DFT results

Task: estimate the r2SCAN+rVV10 result for the reaction Ta-O-H* + SiH3(NiPr2) → Ta-O-SiH3* + HNiPr2 (next cycle's ligand exchange; following O-H* + TaCl5 → O-TaCl4* + HCl and then O-TaCl4* + H2O → O-TaCl3(OH)* + HCl and then O-TaCl3(OH)* + H2O → O-TaCl2(OH)2* + HCl and then O-TaCl2(OH)2* + H2O → O-TaCl(OH)3* + HCl and then O-TaCl(OH)3* + H2O → O-Ta(OH)4* + HCl; the grafted Ta is bonded to one O and one OH of the surface) on hydroxylated α-cristobalite SiO2(101) (single silanols, 4.9 OH/nm²) (simulation cell of area 1.63 nm²) (remark: the saddle covers only a later part of the step).
Answer: change in the cell's outward dipole (at the transition state, from the surface before the step) 0.18 e Å

Task: estimate the r2SCAN+rVV10 result for the etch step (*N)2(*NH)Zr(NH2) + HF(g) + H2O(g) → (*N)2(*NH)ZrF + H2O(g) + NH3(g) (HF replacing NH2, with H2O as the proton's relay; Zr in place of the reacting Si atom; the site also has a dative bond to *NH) on β-phase Si3N4 (0001) surface functionalized with NH2 at 6.0 groups/nm² and NH at 6.0 groups/nm² (in-plane cell area of 1.50 nm²) (remark: the saddle covers only a later part of the step; the saddle may be that of another motion).
Answer: change in the cell's outward dipole (at the transition state, from the surface before the step) 0.10 e Å

Task: estimate the r2SCAN+rVV10 result for the etch step (*Ge)GeH3 + *Ge-H → *Ge + *Ge + GeH4(g) (GeH4 leaving, with a neighbour's H; once the site has reacted with 2 H2) on dimerized Si0.5Ge0.5(100)-(2×1) with all dimer atoms singly capped by hydrogen (in-plane cell area of 1.22 nm²) (remark: may include the relief of strain in an etched pit; one random arrangement of the alloy).
Answer: change in the cell's outward dipole (after the step, with any gaseous product gone, from the surface before the step) -0.02 e Å

Q: What does r2SCAN+rVV10 give for the etch step HF(g) → F (on 1 Ga) + H (on 1 O) (HF splitting its H-F bond, starting over Ga and O) on hydroxylated β-Ga2O3(010) (5.8 nm⁻² terminal OH, 5.8 nm⁻² bridging OH) (in-plane cell area of 1.37 nm²)?
A: The change in the cell's outward dipole (with the products adsorbed, from the surface before the step) is -0.13 e Å.

Q: What does r2SCAN+rVV10 give for the etch step (*Si)2(*SiH)SiH + Br(g) → (*Si)2(*SiH)Si• + HBr(g) (Br• taking H) on H-Si(100) surface (2×1, 1 H on each dimer atom) (in-plane cell area of 1.18 nm²) (remark: the saddle may be that of another motion)?
A: The change in the cell's outward dipole (at the transition state, from the surface before the step) is -0.28 e Å, the Hirshfeld charge of the reacting Si atom (at the transition state) is 0.05 e, the Hirshfeld charge of the reacting H atom (at the transition state) is -0.01 e and the Hirshfeld charge of the reacting Br atom (at the transition state) is -0.11 e.

Task: estimate the r2SCAN+rVV10 result for the etch step (*Ge)2(*GeH)Ge(SH) + HCl(g) → (*Ge)2(*GeH)GeCl + H2S(g) (HCl replacing SH) on germanium (100)-(2×1) surface whose dimers each carry one SH and one H, with SH always on the same side of the row (at the Ge initially bonded to S at 2.27 Å and to Ge at 2.45, 2.46 and 2.51 Å, breaking its 2.27 Å bond, 1.28 nm² cell).
Answer: change in the cell's outward dipole (at the transition state, from the surface before the step) 0.15 e Å, Hirshfeld charge of the reacting Ge atom (at the transition state) 0.11 e, Hirshfeld charge of the reacting S atom (at the transition state) 0.09 e, Hirshfeld charge of the reacting Cl atom (at the transition state) -0.25 e, Hirshfeld charge of the reacting H atom (at the transition state) 0.07 e and change in the cell's outward dipole (after the step, with any gaseous product gone, from the surface before the step) -0.05 e Å

Q: What does r2SCAN+rVV10 give for the etch step *InF + *O + HF(g) + HF(g) → *InF-F + *O-H + HF(g) (HF splitting its H-F bond over InF and O, with a second HF as the proton's relay) on fluorinated bixbyite In2O3(111), with 3.4 bridging F per nm² (at a site with one In that starts bonded to O at 2.15, O at 2.16, O at 2.20, O at 2.25, O at 2.27 and F at 2.28 Å, 1.78 nm² cell)?
A: The change in the cell's outward dipole (after the step, with any gaseous product gone, from the surface before the step) is -0.18 e Å.

Q: What does r2SCAN+rVV10 give for the reaction O-H* + SiH2(NHtBu)2 → O-SiH2(NHtBu)* + tBuNH2 (first ligand exchange) on hydroxylated monoclinic-phase HfO2(-111) at 2.3 terminal plus 2.3 bridging OH per nm² (simulation cell of area 1.31 nm²)?
A: The change in the cell's outward dipole (after the step, with any gaseous product gone, from the surface before the step) is 0.43 e Å.